Si-I, Zr interstitial defect, charge +1, spin 3/2, about Td symmetry, nucleus: Si with 4 Si at 2.34 to 2.36 Å, 4.54 Å from the atom with the most spin, mean of 12 alike
functional: PBEsol on HSE06 geometries
site spin magnetisation (Voronoi-cell integration): 0.016 electrons